First-principles data

Task: estimate the r2SCAN+SOC result for YCu₂As₂ (space group P-3m1).
Answer: density of states N(E) averaged over approximately E_F ± 0.2 eV 0.453 states/eV per atom

Task: estimate the r2SCAN+rVV10 result for the (10-10) facet of Ca₃NiAl₃Si₂ (space group P-62m) (5.9 Å film).
Answer: density of states N(E) averaged over approximately E_F ± 0.2 eV 1.014 states/eV per atom

Q: What does BLYP give for VRu₃ (space group P6₃/mmc)?
A: The density of states N(E) averaged over approximately E_F ± 0.2 eV is 1.365 states/eV per atom.

Q: What does SG4 give for LaZn₂GaGe (space group Imm2)?
A: The density of states N(E) averaged over approximately E_F ± 0.2 eV is 0.288 states/eV per atom.

Task: estimate the DFT (PBEsol) result for the (001) surface of Y2Hf2N3 (space group C2/m) (5.5 Å film).
Answer: density of states N(E) averaged over approximately E_F ± 0.2 eV 0.822 states/eV per atom

Q: What does DFT (PBEsol) give for the (110) surface of CaLa4Ag5 (space group P4/mmm) (7.8 Å film)?
A: The density of states N(E) averaged over approximately E_F ± 0.2 eV is 1.113 states/eV per atom.

Task: estimate the optB88-vdW result for HfZrAs₂S₂ (space group Imm2).
Answer: density of states N(E) averaged over approximately E_F ± 0.2 eV 0.181 states/eV per atom

Task: estimate the DFT (PBEsol) result for the (100) surface of LaRhPdSi2 (space group I-4m2) (4.1 Å film).
Answer: density of states N(E) averaged over approximately E_F ± 0.2 eV 0.858 states/eV per atom